Computed values

Compound & Space group & Theory & Result \\
\hline
rhombohedral MgTl$_{2}$Li$_{2}$F$_{6}$ & R$\bar{3}$m, no. 166 & r2SCAN shifted to the HSE06 gap & n$_{∞}$ 1.70; clamped-ion dielectric permittivity ε(∞) 2.88; refractive index at a wavelength of 589 nm 1.73; Δn(λ → ∞) 0.025; Δn(589 nm) 0.027; Abbe value 33 \\
CsTiP2O7 & P21/c & r2SCAN+U shifted to the HSE06 gap & n$_{∞}$ 1.66; clamped-ion dielectric permittivity ε(∞) 2.76; refractive index at a wavelength of 589 nm 1.68; Δn(λ → ∞) 0.048; Δn(589 nm) 0.054; Abbe value 49 \\
Ag3Zr2F14 & P-1 & r2SCAN shifted to the HSE06 gap & n$_{∞}$ 1.74; clamped-ion dielectric permittivity ε(∞) 3.04; refractive index at a wavelength of 589 nm 1.86; Δn(λ → ∞) 0.366; Δn(589 nm) 0.552; Abbe value 6.1 \\
triclinic C$_{18}$H$_{12}$CuIN$_{6}$S$_{2}$ & P$\bar{1}$, no. 2 & r2SCAN+rVV10 shifted to the HSE06 gap & n$_{∞}$ 1.91; clamped-ion dielectric permittivity ε(∞) 3.66; refractive index at a wavelength of 589 nm 2.01; Δn(λ → ∞) 0.355; Δn(589 nm) 0.409; photon energy at which the direct absorption coefficient reaches 1 μm⁻¹ 2.02 eV \\